{"formula": "Ru2CoNi(1 1 0) surface", "sg": "Pmmm, orthorhombic", "case": "8.4 Å thick film", "xc": "MACE-MPA-0 (machine-learned potential)", "surface energy γ [J m⁻²]": 2.15}